Simulation summary

DFT (r2SCAN) gives an O atom (bonded to 3 In; 3.56 Å from the defect) at interstitial H (charge +1; as a hydroxyl; nearest metals Zn at 2.4 Å, Zn at 2.4 Å, Ga at 2.7 Å, In at 2.9 Å and Zn at 3.4 Å) in low-density non-crystalline InGaZnO₄ (mass density 4.75 g/cm³) (remark: such values missed their lab check; a learned potential made the glass) a quadrupole coupling C_Q of ¹⁷O of 4.78 MHz and a field-gradient asymmetry η of 0.24.